Simulation summary

Calculations on trigonal In₄NP₂As (P3m1, trigonal) with PET-MAD-S 1.6 (machine-learned potential) yield a cell volume per atom of 23.6 A^3/atom.